## adsorbate-free cubic-phase TaN(100) with structural distortion, surface Ta atom (bonded to 5 N, and to O of the adsorbate; 0.7 Å below the adsorbate-free surface's top heavy atom; one of 2 alike) beside intact adsorbed acetylacetone (enol), adsorption density 0.65 nm⁻²
PBEsol ΔSCF on r²SCAN+rVV10 geometries results
remark: its lab check passed, but had no case like this; the thin slab distorts; the surface is metastable, as it has a lower form; the slab is probably too thin, so it may be 0.4 eV off; at best metastable, as a reacted form is lower
binding energy offset of the tantalum 4f7/2 photoemission peak from the substrate's own peak: 0.04 eV